{"formula": "Zr₈V", "sg": "I4/mmm", "xc": "PBEsol+DMFT", "largest lasting moment of a d shell in the paramagnet [μB]": 1.772, "largest instantaneous moment of a d shell [μB]": 2.486}
{"formula": "SrMnRhAs2", "sg": "F222", "xc": "PBEsol+DMFT", "largest lasting moment of a d shell in the paramagnet [μB]": 2.165, "largest instantaneous moment of a d shell [μB]": 2.802}